formula  space group  system  functional  result
ScGa2RhO6  Cm, monoclinic  -  hybrid DFT (HSE06)  lattice thermal conductivity along a at 300 K by the Boltzmann equation in HSE06 19.72 W/(m K); lattice thermal conductivity along b at 300 K by the Boltzmann equation in HSE06 50.01 W/(m K); lattice thermal conductivity along c at 300 K by the Boltzmann equation in HSE06 25.46 W/(m K); free path beyond which half of the heat is carried at 300 K by the Boltzmann equation in HSE06 112.3 nm; mean lattice thermal conductivity with one isotope of each element at 300 K by the Boltzmann equation in HSE06 32.28 W/(m K); share of the heat-carrying phonons' scattering that is by four-phonon collisions at 300 K by the Boltzmann equation in HSE06 3.9 %
Ni3CoO7  P-1, triclinic  -  DFT (r2SCAN)  theoretical band gap 0.00 eV
UB12 (211)  Fm-3m, cubic  -  DFT (r2SCAN)  surface energy 3.22 J/m²
NaCuIn2Te4  I-42m, tetragonal  -  HSE06 with spin-orbit coupling  band gap by HSE06 with spin-orbit coupling 0.67 eV; inversion energy by HSE06 (negative if inverted) 0.74 eV
NdBO3  R-3c, rhombohedral  -  DFT (r2SCAN)  density 5.07 g/cm³
Cu11Zn3GeS15  Cm  -  DFT (r2SCAN)  energy of formation -0.44 eV per atom
Na3NdAs  P4/nmm, tetragonal  -  DFT (r2SCAN)  resistivity at 300 K of a square wire 8 nm wide in r2SCAN 40.8 μΩ cm
Zr3SiO8  I-42m, tetragonal  -  hybrid DFT (HSE06)  theoretical band gap 5.66 eV
Ruddlesden–Popper Ba3Zr2O7  -  wavelength: 193, thickness: 2000, diameter: 80, bias: 5, gap: HSE06, bands: semilocal  AMSET (on r2SCAN's bands)  mobility of electrons in the photodiode 47.4 cm²/(V s); mobility of holes in the photodiode 3.8 cm²/(V s)
GaAl2As3  Imm2  (132) surface  DFT (r2SCAN)  surface energy 0.81 J/m²
Ta5CuGe2  I4/mcm  -  DFT (r2SCAN)  bulk modulus 208 GPa
Co4Sn3Ge3Te6  R-3  temperature: 300, bands: hse06, carriers: electrons, doping: 19  strained cells' stresses (r2SCAN)  longitudinal modulus, as AMSET was given it 161 GPa
Ba4Zr3TiO12  I4mm, tetragonal  -  hybrid DFT (HSE06)  theoretical band gap with spin-orbit coupling 4.19 eV; density 6.21 g/cm³; energy above competing phases 10 meV/atom
ordered ZnSe0.25S0.75  P-43m, cubic  -  hybrid DFT (HSE06)  energy of formation -0.94 eV per atom
ScInS2  R-3m, rhombohedral  -  HSE06 with spin-orbit coupling where it matters, over all directions  mean electron mass 0.69 electron masses
KPdF5  P212121  -  DFT (r2SCAN)  volume 14.4 Å³ per atom
Rb2CdSiTe2Se2  Fmm2, orthorhombic  -  r2SCANh  energy of formation -0.92 eV per atom
Ba3LaV4O12  Im-3m  -  DFT (r2SCAN)  largest atomic moment 0.95 μB; magnetisation 0.00 T; size of the spin polarisation at Fermi level 0.00 %; lead of parallel spins over the best other order -18 meV per magnetic atom
YTaB4  P6/mmm, hexagonal  -  DFT (r2SCAN)  shear modulus 226 GPa; Young's modulus 512 GPa
MgAl2GeO6  R3, rhombohedral  -  r2SCAN+U  energy of formation -2.89 eV per atom
Be2GeSiN4  Pmn21, orthorhombic  -  DD-RSH-CAM with spin-orbit coupling  theoretical excess of the least direct gap over the band gap by DD-RSH-CAM 0.00 eV
Y3InN  Pm-3m, cubic  -  DFT (r2SCAN)  volume 22.2 Å³ per atom
InPaO3  R3m, rhombohedral  spin polarisation off  hybrid DFT (HSE06)  energy of formation -2.74 eV per atom
Sc2WC3  P3112, trigonal  -  DFT (r2SCAN)  net moment 0.00 μB per atom